Calculated properties

We ran B3LYP-D4/C-PCM on the third transition state in the aqueous cleavage of the Hf-N bond of HfF3-NHHf(OH)3 (a cluster model of the oxidised surface of a nitride of Hf) by HF2⁻ (3 further explicit waters, etchant at 1 mol/L, a path on which the metal first binds the new group; at this point: Hf-N breaks) and found that its internuclear distance of the scissile Hf–N bond to the leaving group is 3.294 Å and its imaginary frequency magnitude is 78 cm^-1.